DFT results

The etch step CHF3(g) → CHF2 (on 1 Ni) + F (on 3 Ni) (CHF3 breaking its C-F bond) on bare nickel (111) facet (0.83 nm² cell) was studied in r2SCAN+rVV10, where its Bader atomic charge of the reacting nickel atom in the transition-state structure equals 0.14 e, its Bader atomic charge of the reacting carbon atom in the transition-state structure equals 1.50 e and its Bader atomic charge of the reacting fluorine atom in the transition-state structure equals -0.68 e.